DFT results

TASK run on O vacancy close to the o-Hf0.5Zr0.5O2(100)/a-SiO2 heterointerface, 3.0 Å into the orthorhombic Hf0.5Zr0.5O2 from interface 1 (remark: one site in one model; a nearby site is lower; a lower state of another sort isn't counted; the same calculation in HSE06 missed its lab check) finished: CTL (+2/+1) relative to the o-Hf0.5Zr0.5O2 VBM = 3.50 eV